r2SCAN ΔSCF on r2SCAN+rVV10 geometries predicts that a surface W atom (bonded to 10 W, and to 2 C of the adsorbate; 0.1 Å above the adsorbate-free surface's top heavy atom; one of 2 alike) beside intact adsorbed benzene on bare W(110) surface (surface coverage 0.88 nm⁻²) (remark: its lab check passed, but had no case like this) has a W 4f7/2 core-electron binding energy (CEBE) from E_F on a scale anchored to one measured line of 31.21 eV, a XPS chemical shift of W 4f7/2 from the substrate component of -0.18 eV, an initial-state W 4f7/2 chemical shift referenced to the substrate signal of -0.11 eV and a W 4f7/2 core-level shift from the substrate line (final-state part only) of -0.07 eV.